Compound; Symmetry; Functional; a [Å]; c lattice constant [Å]; Density [g cm⁻³]; Average nearest-neighbour interatomic distance [Å]; Shortest interatomic distance d_min [Å]
Cs3HBr2; P-6m2; GGA-PBE; 4.875; 13.21; 3.416; 3.539; 3.431